DFT-HSE06 predicts that an O vacancy near the interface of orthorhombic HfO2(100) on amorphous SiO2 (0.6 Å into the amorphous SiO2 from interface 1, at a site bonded to 1 Hf + 1 Si) (remark: one site in one model; the carrier is trapped on other atoms nearby) has a net spin moment (charge state -2) of 0.00 μB and a shortest distance across the vacancy, Si-Hf (charge state -2) of 4.78 Å. rev-vdW-DF2 gives the band of the bend of OH bonded to Si (mixed with the Si-O stretch of OH bonded to Si; motion of the slab's own bonds; the 3rd highest in wavenumber of 3 such; 2 modes per cell) at the reacting site before the step Zr-O-H* + HfCl4 → Zr-O-HfCl3* + HCl (earlier: ZrCl4 binds at O-H and loses Cl as HCl, then H2O replaces the grafted group's Cl with OH, releasing HCl (three times)) on (101) surface of α-cristobalite SiO2 with 4.9 Q³ silanols/nm² (1.6 nm² cell) (remark: not checked against measurements) an infrared intensity (per cell, field normal to the surface) of 1.6 km/mol. harmonic transition-state theory on optB88-vdW//rev-vdW-DF2 gives the reaction Ru(dmpd)2* + O* → Ru(dmpd)* + CH3C(CH2)CHC(CH3)CH2O* on Ru(10-11) (dmpd: 2,4-dimethylpentadienyl) (remark: the same calculation in rev-vdW-DF2 missed its lab check on barriers; the path may rise further; a lower path, on which other bonds change too, may exist; only an estimate, as no saddle converged) a log10 of the forward rate constant in s⁻¹ (200 °C, per site at unit coverages) of 6.4, a log10 of the forward rate constant in s⁻¹ (300 °C, per site at unit coverages) of 7.5, a log10 of the forward rate constant in s⁻¹ (400 °C, per site at unit coverages) of 8.3 and a log10 of the backward rate constant in s⁻¹ (300 °C, per site at unit coverages) of -14.0. optB88-vdW//rev-vdW-DF2 predicts that NH3* → NH2* + H* on Mo(321) precovered with 2.7 CH2CHCH2/nm² (1.11 nm² cell) (remark: the same calculation in rev-vdW-DF2 missed its lab check on clean surfaces' barriers) has an activation barrier from the adsorbed reactant of 0.76 eV, a reverse activation barrier from the separately adsorbed products of 1.87 eV and an energy of the transition state less that on the clean surface, both relative to the gas of 0.33 eV. ωB97X-D3(BJ) predicts that the TS for the homogeneous vapor-phase exchange of ligands that converts GaH(CH3)2 and AlH3 into GaH2(CH3) and AlH2(CH3) (singlet path, step 2 of 2) has a Al-C distance (bond that the reaction forms) of 1.97 Å and a Al-C Mayer bond order (bond that the reaction forms) of 1.00. DFT-r2SCAN predicts that an O vacancy near the SiO2/GaN interface, polar faces of GaN (3.0 Å into the amorphous SiO2 from interface 1, the Ga face, (0001), of GaN against SiO2, total charge 0, reaction: among the atoms of Si-Si + a free H atom, a step that breaks Ga-O and forms Si-H) (remark: one path at one site in one model; a more direct path may be much lower; a doubtful saddle; no saddle lies above both ends; not checked against measurements) has an energy of the transition state relative to the neutral site alone and a free H atom of -1.24 eV. DFT-HSE06 predicts that a Sc substitutional on Hf paired with a Nb substitutional on Hf in baddeleyite-type HfO2 (charge +1, spin 1/2, about C1 symmetry, nucleus: Hf with 7 O at 2.05 to 2.23 Å, 2.23 Å from the atom with the most spin) (remark: the isotropic part lacks core polarization) has a principal ¹⁷⁷Hf hyperfine value (smallest in size) of -14.8 MHz, a principal ¹⁷⁷Hf hyperfine value (middle in size) of -15.6 MHz and a principal ¹⁷⁷Hf hyperfine value (largest in size) of -17.0 MHz. DFT-PBEsol gives the band of the twist of NH2 bonded to Hf and Si (mixed with the wag of NH2 bonded to Hf and Si; the higher in wavenumber of 2 such; one mode per cell) at the reacting site before the step N-HfCl(NH2)2* + NH3 → N-Hf(NH2)3* + HCl (earlier: HfCl4 binds at N-H and loses Cl as HCl, then NH3 replaces the grafted group's Cl with NH2, releasing HCl (twice)) on β-Si3N4(0001) with 6.0 NH2 and 6.0 NH per nm² (1.5 nm² cell) (remark: not checked against measurements; rough, from few k-points) an infrared intensity (per cell, summed over both in-plane directions) of 71 km/mol. DD-PBE0 on HSE06 geometries predicts that interstitial Co in alpha-Al2O3 in R-3c (charge +2, spin 3/2, about Ci symmetry, nucleus: Al with 6 O at 1.83 to 2.03 Å, 3.69 Å from the atom with the most spin, mean of 2 alike) (remark: the isotropic part lacks core polarization) has an isotropic ²⁷Al hyperfine coupling a of 1.48 MHz and an axial ²⁷Al hyperfine coupling b (A∥ = a + 2b) of 0.52 MHz. ωB97M-V/SMD//B3LYP-D4 with no outer waters and a literature proton hydration energy predicts that the aqueous equilibrium [Sc(C2H5O7P2)(H2O)4] ⇌ [Sc(C2H5O7P2)(OH)(H2O)3]⁻ + H⁺ (ligand, in any protonation state: 1-hydroxyethane-1,1-diphosphonate) (remark: this method missed its lab check; the method's mean absolute error on like measurements is 4.1 log units) has a pKa at 25 °C of 3.3 and a standard Gibbs energy of reaction at 25 °C of 18.9 kJ/mol. PBE0-D3(BJ)//ωB97X-D3(BJ) predicts that the gas-phase silylation MgCp2 + SiH4 → Mg(SiH3)Cp + CpH (remark: not checked against measurements) has a reaction enthalpy at 298 K of 115.7 kJ/mol. r²SCAN on HSE06 geometries predicts that an Os substitutional on Ti in rutile TiO2 (charge +2, spin 1, about C2h symmetry, nucleus: Ti with 6 O at 1.92 to 2.01 Å, 3.6 Å from the atom with the most spin, mean of 2 alike) (remark: not checked against measurements) has a quadrupole coupling eQVzz/h of ⁴⁷Ti of -19.4 MHz.